Simulation summary

crystal	case	method	remark	result
(101) surface of α-cristobalite SiO₂ with 4.9 Q³ silanols/nm²	band of the torsion of OH bonded to Si (2 modes per cell) at the reacting site after the step O-H* + MoCl5 → O-MoCl4* + HCl, simulation cell of 1.6 nm²	DFT-PBEsol	not checked against measurements; the product may have lower forms; less sure, as it couples to atoms that were held	integrated IR absorption intensity per cell, polarised along the surface normal 7.1 km/mol
β-Si3N4(0001) with 6.0 NH2 and 6.0 NH per nm²	band of the rock of NH2 bonded to Si (mixed with the wag of NH2 bonded to Hf and Si; the highest in wavenumber of 3 such; one mode per cell) at the reacting site after the step N-HfCl(NH2)2* + NH3 → N-Hf(NH2)3* + HCl (earlier: HfCl4 binds at N-H and loses Cl as HCl, then NH3 replaces the grafted group's Cl with NH2, releasing HCl (twice)), 1.5 nm² cell	DFT-PBEsol	not checked against measurements; the product may have lower forms; rough, from few k-points	integrated IR absorption intensity per cell, summed over both in-plane polarisations 120 km/mol
amorphous InGaZnO₄ with a surface OH density of 6.9 nm⁻²	band of the O-H stretch of hydrogen-bonded OH bonded to Ga (one mode per cell) at the reacting site after the step O-H* + Si(OEt)4 → O-Si(OEt)3* + EtOH, simulation cell of 1.2 nm²	DFT-PBEsol	not checked against measurements; one small patch, and a learned potential made the glass; the product may have lower forms; rough, from few k-points	integrated IR absorption intensity per cell, summed over both in-plane polarisations 910 km/mol
amorphous HfO₂ with a surface OH density of 6.7 nm⁻²	band of the antisymmetric Hf-O stretch of OH bonded to two Hf (mixed with the bend of OH bonded to two Hf; symmetric Hf-O stretch of OH bonded to two Hf; 2 modes per cell) at the reacting site after the step O-H* + O-HfCl3* → (O)2HfCl2* + HCl (earlier: HfCl4 binds at O-H and loses Cl as HCl), simulation cell of 1.2 nm²	DFT-PBEsol	not checked against measurements; one small patch, and a learned potential made the glass; the product may have lower forms; less sure, as it couples to atoms that were held	integrated IR absorption intensity per cell, polarised along the surface normal 12 km/mol